Computed values

crystal	symmetry	case	method	remark	CBM depth below vacuum [eV]
Y5ScN6	C2/m	(010) surface, 15.3 Å film	HISS	-	1.7
Zn2SnGeAs4	I-4	(100)-oriented surface, slab thickness = 14.4 Å	HSE06	-	4.5
YF3	P-3c1	(0001) surface, 10.4 Å film	HISS+SOC	-	1.0
Ca2Hf3O8	C2/m	(110)-oriented surface, slab thickness = 10.9 Å	LDA	-	2.3
NaMgSb	P4/nmm	(101)-oriented surface, slab thickness = 11.8 Å	r2SCAN+D4	-	3.9
RbPtO6I	P312	(11-20)-oriented surface, slab thickness = 5.2 Å	r2SCAN	-	4.7
CaPb2O2Cl2	-	Sb substituting for Pb in a sheet, 1 in 10	PBEsol	doubtful	3.4
TiGeN2O	Cc	(010) surface, 6.0 Å film	AM05	-	3.1
Li3YAs2	P-3m1	(11-20) surface, 12.6 Å film	r2SCAN+SOC	-	3.0
AlBiSe	P21/m	free-standing 2D crystal, 2 layers thick	optB88-vdW	-	3.6
ordered GaSe0.5S0.5	Pmn21	free-standing 2D crystal, layer number N = 1	LDA	-	4.0
SrTiN2	P4/nmm	(100)-oriented surface, slab thickness = 5.8 Å	r2SCAN	-	1.6
ordered Mg0.2Cd0.8O	I4/m	(001)-oriented surface, slab thickness = 9.2 Å	HSE06	-	3.9
LiZrRhSn	F-43m	(110)-oriented surface, slab thickness = 9.0 Å	HSE06	-	3.0
CdO	Pm-3n	(001) surface, 11.4 Å film	HSE06	-	4.9
MoSTe	Pmmn	free-standing 2D crystal, layer number N = 1	MS-PBEl	-	3.8
Ag4SiSe4	Cm	(010)-oriented surface, slab thickness = 8.8 Å	HSE06	-	5.1
Fr2Tl3I5	C2/m	(010)-oriented surface, slab thickness = 7.6 Å	PBEsol	-	2.2
orthorhombic BeSiN2	Pna21	(100) surface, 5.0 Å film	r2SCAN	-	2.5
InSiTe3	P-31m	sheet, 3 layers	rev-vdW-DF2	-	4.9
CaPb2Te3	-	thin (010)-oriented layer, roughly 10 Å in thickness, outermost Ca sites occupied by Ba	PBEsol	-	3.2
BSi2As	I-42d	(110)-oriented surface, slab thickness = 3.6 Å	LAK	-	4.5
WMoS3Te	Pm	free-standing 2D crystal, layer number N = 1	HSE06+D3	doubtful	3.3
Li2SnO3	Cmc21	(100)-oriented surface, slab thickness = 5.0 Å	PBEsol	-	3.7